We ran MS0 on Li4TaNbV2S8 (space group No. 44) (remark: doubtful: it includes the strain energy of another functional's geometry) and found that its energy of mixing from Li2NbVS4 and Li2TaVS4 in the P-6m2 structure is -0.886 meV/atom.